{"formula": "gas-phase dissociative electron attachment e⁻ + WCl4(OiPr)2 → WCl4(OiPr) + OiPr⁻", "xc": "PBE0-D3(BJ)//ωB97X-D3(BJ)", "remark": "not checked against measurements", "thermochemical threshold at 0 K [eV]": 1.30}
{"formula": "gas-phase ion-pair formation e⁻ + GeCl3(NMe2) → GeCl3⁻ + NMe2⁺ (rearranged) + e⁻", "xc": "r²SCAN-D4//ωB97X-D3(BJ)", "remark": "not checked against measurements", "thermochemical threshold at 0 K [eV]": 5.03}